Calculated properties

* V₅Ba₅O₁₄ (space group P3̄m1, #164), +1.5% biaxial strain in (0001), no Poisson relaxation: DFT-PBEsol net magnetization 0.21 Bohr magnetons per atom